Simulation summary

## tungsten molybdenum sulfide (WMoS4) (Pmma), at 4 GPa
GFN1-xTB (tight binding) results
calculated smallest direct gap: 1.755 eV
observed: Mo0.5W0.5S2 (alloy, P63/mmc) at ambient pressure: smallest direct gap = 1.86 eV (300 K, A exciton transition energy, exciton binding not added)